Simulation summary

Formula; Space group; Theory; Result
ScNbFeAl3 (0001); #166; r²SCAN; surface energy σ 1.9 J/m²
LiZnGa3As4; #23; HSEsol; calculated electronic band gap 1.2 eV
CaCu2O3; #59; r2SCAN+U+rVV10; magnetic moment 0.0 μB/atom
K2NiAs2; Cmcm; r²SCAN; "largest local moment 0.48 Bohr magnetons; saturation magnetic polarisation Js 0.00 T; magnitude of the spin polarisation of the Fermi-level density of states 0.00 %; energy advantage of parallel spin alignment over the best alternative arrangement -11.8 meV per magnetic atom"
CsBa6HfRu4O18; #164; HSE; calculated electronic band gap 0.0 eV
BaMgSbCl; #166; r2SCAN+rVV10; "volumetric mass density 4.11 g/cm3; energy above the lowest-energy combination of other phases 27 meV/atom; cohesive energy per atom 3.75 eV/atom"
Ta2NiS6; #36; r2SCAN+rVV10; ΔEf -1.0 eV/atom
Y6Mg3O2N2H2Se6; #2; r²SCAN; "shear modulus 52 GPa; elastic modulus (E) 130 GPa"